Within r2SCAN+U, Rb2UBr6 [P21/c] is found to have a 4p orbital population per Rb atom (occupied states) of 6.0, a barycentre of the filled part of the Rb 4p band referenced to the valence band edge Ev of -9.83 eV, a 6d orbital population per U atom (occupied states) of 2.3, a 5f orbital population per U atom (occupied states) of 2.8, a barycentre of the filled part of the U 5f band referenced to the valence band edge Ev of -0.68 eV and a 4p orbital population per Br atom (occupied states) of 5.4.
monoclinic Sr2AcNbO6 [#14] was studied in r²SCAN, where its principal EFG component Vzz at the Sr site equals -6.12 ×10²¹ V/m², its electric field gradient asymmetry η at the strontium nucleus equals 0.57, its magnitude of the Sr quadrupole coupling constant equals 45.2 MHz, its highest NQR transition frequency for Sr equals 7.33 MHz, its principal EFG component Vzz at the Ac site equals -17.6 ×10²¹ V/m² and its electric field gradient asymmetry η at the actinium nucleus equals 0.99.